Calculated properties

Within PBE, Hf1 O3 Zn1 (R3c) is found to have a cell volume per atom of 12 Å^3/atom.